{"compound": "MgTe", "space_group": "No. 225", "system": "(0 0 1) face, 17.9 Å film", "method": "PBE", "theoretical direct gap Eg,dir [eV]": 0.765, "measured": "bulk MgTe (zincblende, F-43m): band gap = 3.4 eV (direct, low temperature)"}
{"compound": "Sc3In2N5", "space_group": "No. 12", "system": "(1 0 0) face, 9.3 Å film", "method": "PBEsol", "mean nearest-neighbour distance [Å]": 2.088, "extent of the slab's atomic coordinates along the surface normal [Å]": 8.156, "shortest interatomic contact [Å]": 2.003}